The recoil ejection of HCl from the surface of α-quartz SiO2(0001) with 9.7 geminal silanols per nm², then modified (added HCl: 0.7 per nm²) (kick along the outward normal to the group HCl as a whole, which has no covalent bonds to the surface and whose Cl is outermost, 1.44 nm² cell at 0 K, one trajectory after a recoil of 0.4004 eV) was studied in r2SCAN molecular dynamics, where its local moment μ(HCl) (within atomic spheres, t = 37.3 fs) equals 0.00 Bohr magnetons, its local moment μ(HCl) (within atomic spheres, t = 83.8 fs) equals 0.00 Bohr magnetons and its local moment μ(HCl) (within atomic spheres, t = 157.3 fs) equals 0.00 Bohr magnetons.